crystal  symmetry  theory  density of states within about 0.2 eV of the Fermi level [states/eV per atom]
Pt7 Zr1  Fm-3m  LDA  0.961